compound, space group, functional, remark, result, experiment
Mn₅CoIn₆ intermetallic, Immm, DFT (r2SCAN), doubtful: it includes the strain energy of another functional's geometry, formation energy 0.04 eV per atom, -
SiGe, P3m1, hybrid DFT (HSE06), -, calculated smallest direct gap 1.334 eV; hole mass (harmonic mean over directions) 0.183 m_e, -
Y2NiO4, I4/mmm, HISS, -, electron effective mass 0.50 electron masses, -
barium thallium niobium oxide Ba₂TlNbO₆, R3̄, DFT (LDA), -, formation energy -2.90 eV per atom, -
cubic TlBr, Pm3̄m, evGW@r2SCAN, -, calculated band gap 3.79 eV, "band gap 2.68 eV (cubic, 298 K)"
barium strontium lead sulfide Ba₂SrPbS₄, P2/m, DFT (r2SCAN), -, mean distance from the Pb site to its 6 nearest neighbours 3.061 Å, -
Hg2Sn2Se3Te, Amm2, r2SCAN+rVV10, -, density of states within about 0.2 eV of the Fermi level 0.340 states/eV per atom, -
Ti₂Nb₃Ru₅ intermetallic, P4/mmm, DFT (r2SCAN), -, lattice constant a 3.080 Å; lattice constant c 16.02 Å; density 9.613 g/cm³; mean distance to the nearest neighbour 2.685 Å; shortest distance from Ru to its first shell of neighbours 2.645 Å; longest distance from Ru to its first shell of neighbours 3.336 Å, -